TiSi₂C₃ (P6₃mc), +3% uniaxial strain along [0001], other dimensions held by DFT-HSE06 -> theoretical bandgap energy 1.61 eV
AlZn₃La₂ (Cm) by DFT-PBEsol -> enthalpy of formation -0.38 eV per atom
TaSiC₂ (P6₃mc) by SevenNet-l3i5 (machine-learned potential) -> bulk modulus B 183 GPa
1T-tantalum disulphide, +2.4% uniaxial strain along [11-20] by rVV10 -> min. optical phonon freq. at Γ (imag. as negative) 197.9 1/cm
In₃AgSb₂Te₂ (P4̄m2) by DFT-r2SCAN -> lattice parameter a 4.608 Å, c 13.06 Å, density ρ 5.692 g/cm³, average nearest-neighbor distance ⟨dNN⟩ 2.814 Å, shortest In nearest-neighbour distance 2.826 Å, first-shell In bond distance (max.) 2.848 Å
SnZnLi (F4̄3m) by DFT-r2SCAN -> mean atomic volume 19.2 Å3/atom
AlMo (Pmma) by DFT-r2SCAN -> DOS near EF (about ±0.2 eV) 0.530 states/eV per atom, average band velocity magnitude at EF 5.453 10⁵ m/s
CuLaBaO₄ (I4mm), +2% biaxial strain in the (001) plane by DFT-r2SCAN (remark: doubtful: two programs disagree under PBEsol) -> first-shell Cu bond distance (max.) 2.167 Å
Hg4ZnS4Te (Imm2) by HISS -> mean atomic volume 25.8 Å3/atom
NiSr₂BaO₄ (C2/c), at 7.5 GPa by DFT-HSE06 -> mean atomic volume 15.3 Å3/atom
AlZnIr₂ (P4/mmm) by r2SCAN-L -> theoretical bandgap energy 0.00 eV
SrCaFe4Ge4 (Cmmm) by optB88-vdW (remark: doubtful: it includes the strain energy of another functional's geometry) -> enthalpy of formation -0.30 eV per atom